Rh in Fm-3m, Sn on Rh's site at the coherent twin boundary on (111); DFT-r2SCAN (remark: not checked against measurements); segregation energy at the site closest to the fault plane (negative = bound): -0.043 eV; ΔE_seg (most favorable site near the fault, negative = segregation favored): -0.058 eV
Nb (niobium) in Im-3m, Rh replacing Nb at the coherent twin interface with (112) twin plane, with an in-plane translation away from the ideal structure; RPBE on r2SCAN geometries (remark: not checked against measurements); segregation energy at the site closest to the fault plane (negative = bound): 0.086 eV
Mo in Im-3m, Se on Mo's site at the coherent twin boundary on (112); PBEsol on r2SCAN geometries (remark: not checked against measurements); segregation energy at the site closest to the fault plane (negative = bound): -0.221 eV; ΔE_seg (most favorable site near the fault, negative = segregation favored): -0.427 eV
Au (gold) in Fm-3m, interstitial B atom at an intrinsic stacking fault (ISF) on (111); PBEsol on rescaled r2SCAN geometries (VASP) (remark: not checked against measurements); E_seg at the most favorable fault site, negative for attraction to the fault: -0.367 eV
BN in F-43m, Se on N's site at the intrinsic stacking fault on (111), charge +1; HSE06 on r2SCAN geometries (remark: not checked against measurements); dopant segregation energy at the site closest to the fault plane, taken from the side of the polar fault with the lower dopant energy, negative values meaning segregation is favored: -0.150 eV; dopant segregation energy at the most favorable site near the fault, taken from the side of the polar fault with the lower dopant energy, negative values meaning segregation is favored: -0.176 eV
InN in P63mc, Te on N's site at the inversion domain boundary of the type IDB* on (10-10), charge +1; DFT-r2SCAN (remark: not checked against measurements); segregation energy at the site closest to the fault plane (negative = bound): 0.044 eV; ΔE_seg (most favorable site near the fault, negative = segregation favored): -0.072 eV
one gallium atom substituting for nickel in the uppermost plane of the nickel-terminated (100) face of delta-Ni2Si, cell edges b₀ < a₀ < c₀; RPBE on rescaled rev-vdW-DF2 geometries (remark: the same calculation in rev-vdW-DF2 missed its lab check on pure metals); ΔE_seg (this site minus the equivalent site at 4.4 Å depth): -1.59 eV
GaAs in F-43m, interstitial H at the intrinsic stacking fault on (111), charge +1; HSE06 on r2SCAN geometries (VASP) (remark: not checked against measurements; uncertain by about 0.005 eV from the potential step across the fault); minimum segregation energy over sites in the planar fault, for the side of the polar fault on which the defect has the lower energy, negative if bound to the fault: -0.053 eV
CdTe (cadmium telluride) in F-43m, In replacing Cd at the coherent twin interface with (111) twin plane, rotational twin, charge state +1; PBEsol on r2SCAN geometries (remark: not checked against measurements); dopant segregation energy at the site closest to the fault plane, taken from the side of the polar fault with the lower dopant energy, negative values meaning segregation is favored: 0.005 eV; dopant segregation energy at the most favorable site near the fault, taken from the side of the polar fault with the lower dopant energy, negative values meaning segregation is favored: 0.001 eV
Ge (germanium) in Fd-3m, Bi replacing Ge at the coherent twin interface with (111) twin plane, net charge +1 e; HSE06 on r2SCAN geometries (VASP) (remark: not checked against measurements); segregation energy at the site closest to the fault plane (negative = bound): -0.063 eV
Ta (tantalum) in Im-3m, Ta-site Al at the energy barrier top for 1/2[1-11] shear on (110); RPBE on r2SCAN geometries (remark: not checked against measurements); segregation energy at the site closest to the fault plane (negative = bound): -0.109 eV
Br_Zr in ZrSi2(021) (Si-terminated, site depth 4.3 Å), axes c < a < b, Br relaxes off the site; BEEF-vdW on rescaled rev-vdW-DF2 geometries (remark: the same calculation in rev-vdW-DF2 missed its lab check on pure metals; metastable, as a structure with a displaced host atom lies lower; reference state: a host atom moved far off its site); ΔE_seg (this site minus the equivalent site at 4.6 Å depth): 0.75 eV
Si (silicon) in P6_3/mmc, Si-site Pb substitution at the I3 (T2) fault lying in the (0001) plane, net charge 0 e; HSE06 on r2SCAN geometries (VASP) (remark: not checked against measurements); segregation energy at the site closest to the fault plane (negative = bound): 0.004 eV
GaSb (gallium antimonide) in F-43m, Ge_Sb at the (110) APB, net charge -1 e; HSE06 on r2SCAN geometries (VASP) (remark: not checked against measurements); segregation energy at the site closest to the fault plane (negative = bound): -0.123 eV
Al substituting for one Si atom at a depth of 3.0 Å in Co/Si-terminated CoSi(100); BEEF-vdW on rescaled rev-vdW-DF2 geometries (remark: the same calculation in rev-vdW-DF2 missed its lab check on pure metals); ΔE_seg (this site minus the equivalent site at 4.4 Å depth): 0.02 eV
AlN (aluminum nitride) in P6_3mc, N-site As at the (11-20) prism-plane stacking fault, fault vector 1/2[1-101], defect charge q = 0; PBEsol on r2SCAN geometries (remark: not checked against measurements); segregation energy at the site closest to the fault plane (negative = bound): -0.811 eV
Ru (ruthenium) in P6_3/mmc, Ca substituting for Ru at the I2 intrinsic stacking fault on (0001); PBEsol on r2SCAN geometries (remark: not checked against measurements; the reference site may not be converged); segregation energy at the site closest to the fault plane (negative = bound): -0.930 eV
CdS (cadmium sulphide) in P6_3mc, Mn substituting for Cd at the I2 intrinsic stacking fault on (0001), net charge 0 e; PBEsol on r2SCAN geometries (remark: not checked against measurements); segregation energy at the site closest to the fault plane (negative = bound): 0.003 eV; ΔE_seg (most favorable site near the fault, negative = segregation favored): 0.001 eV
Si-terminated C49-TiSi$_{2}$(021) with one Ti atom 4.2 Å below the surface replaced by I, axes a < c < b; RPBE on rescaled rev-vdW-DF2 geometries (remark: the same calculation in rev-vdW-DF2 missed its lab check on pure metals; the real surface would probably be partly covered by its own adatoms; reference state: a host atom moved far off its site; reference state: metastable, as a structure with a displaced host atom lies over 1 eV lower); ΔE_seg (this site minus the equivalent site at 4.5 Å depth): 0.91 eV
Ir (iridium) in Fm-3m, Ir-site Ag at the energy barrier top for 1/6[11-2] shear on (111); RPBE on r2SCAN geometries (remark: not checked against measurements); segregation energy at the site closest to the fault plane (negative = bound): -0.297 eV
NiAl in Pm-3m, Al on Ni's site at the antiphase boundary on (112), with a shift of 1/2[11-1]; DFT-r2SCAN (remark: not checked against measurements); segregation energy at the site closest to the fault plane (negative = bound): -1.069 eV
InP (indium phosphide) in F-43m, Tl replacing In at the coherent twin interface with (111) twin plane, rotational twin, charge state 0; HSE06 on r2SCAN geometries (VASP) (remark: not checked against measurements); segregation energy at the site closest to the fault plane (negative = bound): -0.001 eV
InAs (indium arsenide) in F-43m, O replacing As at the coherent twin interface with (111) twin plane, rotational twin, charge state +1; DFT-r2SCAN (remark: not checked against measurements); dopant segregation energy at the site closest to the fault plane, taken from the side of the polar fault with the lower dopant energy, negative values meaning segregation is favored: -0.045 eV
GaN in P63mc, Cd on Ga's site at the I2 stacking fault on (0001), charge -1; HSE06 on r2SCAN geometries (remark: not checked against measurements); dopant segregation energy at the site closest to the fault plane, taken from the side of the polar fault with the lower dopant energy, negative values meaning segregation is favored: 0.074 eV; dopant segregation energy at the most favorable site near the fault, taken from the side of the polar fault with the lower dopant energy, negative values meaning segregation is favored: 0.011 eV